{"formula": "adsorbed Pd monomer at a type-B step (triangular microfacet) on Rh(111)", "xc": "transition-state theory on RPBE with PBEsol's prefactor", "remark": "the same calculation in r2SCAN+rVV10 missed its lab check on barriers; the prefactor is assumed, and may be tenfold off", "step-edge exchange rate per path for adatom descent at 25 °C [s⁻¹]": 33, "step-edge exchange rate per path for adatom descent at 100 °C [s⁻¹]": 4600, "step-edge exchange rate per path for adatom descent at 250 °C [s⁻¹]": 1.3e+06, "step-edge exchange rate per path for adatom descent at 400 °C [s⁻¹]": 3e+07}